1. Fe2NiPd (No. 123): r2SCAN magnetisation 1.65 T, spin polarisation at Fermi level -57 %
2. Ca2Mg2Cu (No. 36): r2SCAN unscreened plasma energy of free electrons 3.79 eV, least unscreened plasma energy over polarisations 3.01 eV, lowest plasmon 10.28 eV, plasmonic quality −ε1/ε2 at 633 nm 1.5, sunlight absorbed by an opaque piece 23 %, daylight through a 10 nm film 42 %
3. SrCaAu4 (No. 191): r2SCAN states at the Fermi level per eV per atom of its element (Sr 4d) 0.32, states at the Fermi level per eV per atom of its element (Ca 3d) 0.22, states at the Fermi level per eV per atom of its element (Au 5d) 0.043
4. CdIn2GeN4 (No. 121): r2SCAN electrons per atom (filled shells, Cd 4d) 10, band centre from the valence band top (filled shells, Cd 4d) -7.34 eV, electrons per atom (filled shells, In 5s) 0.8, band centre from the valence band top (filled shells, In 5s) -6.04 eV, electrons per atom (filled shells, In 5p) 1.0, band centre from the valence band top (filled shells, In 5p) -2.93 eV
5. NaTiSi2O6 (No. 2): HSE06 theoretical band gap 3.0 eV
6. SrBi5O9 (P1): r²SCAN+rVV10 elastic constant (C44) 34.0 GPa, elastic constant (C55) 20.9 GPa, elastic constant (C66) 33.9 GPa, elastic constant (C14) 6.0 GPa, elastic constant (C15) -3.7 GPa, elastic constant (C16) -9.9 GPa
7. Ir5Zn2GaB2 (No. 127): r2SCAN energy of formation -0.3 eV/atom
8. Tl3Ca2SbO6 (No. 12): r2SCAN theoretical least direct gap with spin-orbit coupling 1.70 eV
9. Tl4PdP2S8 (No. 2): r²SCAN+rVV10 energy of formation -0.5 eV/atom
10. Ca2Zn4Al3 (No. 64): r2SCAN permittivity at 633 nm (ε1) -15, permittivity at 633 nm (ε2) 21
11. Ba3RhAg (P21/m): r2SCAN mean Bader basin volume (Ba) 35.1 Å³, mean Bader basin volume (Rh) 31.4 Å³, mean Bader basin volume (Ag) 49.9 Å³
12. CuMnPdO4 (No. 74): r²SCAN+U mean Bader basin volume (Cu) 12.7 Å³, mean Bader basin volume (Mn) 8.0 Å³, mean Bader basin volume (Pd) 11.1 Å³, mean Bader basin volume (O) 11.4 Å³
13. BiSnF7 (No. 14): r²SCAN shifted to the HSE06 gap onset of direct absorption at 1 per μm 5.80 eV, theoretical onset above band gap 0.32 eV, onset of direct absorption at 10 per μm 6.39 eV, direct absorption at 589 nm 0.00 per μm, efficiency of an ideal solar cell 0.5 μm thick by direct absorption 0.0 %
14. ZnF2·4H2O (Pca21): HSE06 theoretical least direct gap 7.17 eV, theoretical band gap with spin-orbit coupling 7.12 eV
15. AmTc2O8 (No. 164): r²SCAN+rVV10 electrons per atom (filled shells, O 2p) 4.6, band centre from the Fermi level (filled shells, O 2p) -5.04 eV
16. PdCuAu14 (No. 123): r2SCAN states at the Fermi level 0.28 per eV per atom
17. La4Cu3Bi8 (No. 115): r²SCAN+rVV10 energy of formation -0.7 eV/atom
18. BaAu2Zn2 (No. 129): r2SCAN electrons per atom (filled shells, Ba 5p) 6.0, band centre from the Fermi level (filled shells, Ba 5p) -13.80 eV, electrons per atom (filled shells, Au 5d) 9.8, band centre from the Fermi level (filled shells, Au 5d) -4.71 eV, electrons per atom (filled shells, Zn 3d) 10, band centre from the Fermi level (filled shells, Zn 3d) -7.51 eV
19. YSc2Fe (No. 123): r2SCAN states at the Fermi level per eV per atom of its element (Y 4d) 1.55, states at the Fermi level per eV per atom of its element (Sc 3d) 0.73, states at the Fermi level per eV per atom of its element (Fe 3d) 1.27
20. KSr2NpO5 (Immm): r²SCAN shifted to the HSE06 gap refractive index at 589 nm (along a) 1.83, refractive index at 589 nm (along b) 1.83, refractive index at 589 nm (along c) 1.91
21. LaFe2GeSi (No. 107): r2SCAN bulk modulus 105 GPa
22. Rb2TcF7 (No. 59): r²SCAN shifted to the HSE06 gap refractive index at long wavelengths 1.53, electronic permittivity 2.33, refractive index at 589 nm 1.54, birefringence at long wavelengths 0.031, birefringence at 589 nm 0.033, Abbe number 48
23. CsAgPdBr6 (P312): r²SCAN+rVV10 theoretical least direct gap 0.58 eV
24. Sc4GeC2S (No. 187): r2SCAN states at the Fermi level 0.089 per eV per atom
25. Rb6Si10O23 (P-62m): r2SCAN energy of formation -2.8 eV/atom
26. Td-MoTe2: r²SCAN+rVV10 elastic constant (C11) 111 GPa, elastic constant (C12) 40.5 GPa, elastic constant (C13) 25.8 GPa, elastic constant (C22) 149 GPa, elastic constant (C23) 20.5 GPa, elastic constant (C33) 28.3 GPa
27. Y3Mg3Ir2Ag (No. 189): r2SCAN (remark: metallic, and in good metals electrons carry most of the heat) bulk over shear modulus 2.79, longitudinal sound speed 4.19 km/s, transverse sound speed 2.06 km/s, mean sound speed 2.32 km/s, Debye temperature 249 K, minimum lattice thermal conductivity 0.60 W/(m K)
28. orthorhombic Sb2Se3 (No. 62): r²SCAN+rVV10 shifted to the HSE06 gap theoretical onset above band gap 0.53 eV, onset of direct absorption at 10 per μm 2.14 eV, direct absorption at 589 nm 9.3 per μm, efficiency of an ideal solar cell 0.5 μm thick by direct absorption 17.7 %
29. Zn3Al2 (No. 166): r2SCAN volume 15 Å³/atom
30. KMgInCl6 (No. 163): r²SCAN+rVV10 quadrupole coupling size (Mg) 0.108 MHz, highest NQR line (Mg) 0.032 MHz, field gradient Vzz (In) 0.30 ×10²¹ V/m², field gradient's asymmetry (In) 0.00, quadrupole coupling size (In) 5.68 MHz, highest NQR line (In) 0.947 MHz
31. CaPd3Bi2 (No. 12): r2SCAN colour CIELAB (L*) 75, colour CIELAB (a*) 2, colour CIELAB (b*) 1, colour CIELAB (C*) 2
32. CaLa2MgCo (No. 123): r2SCAN states at the Fermi level 0.75 per eV per atom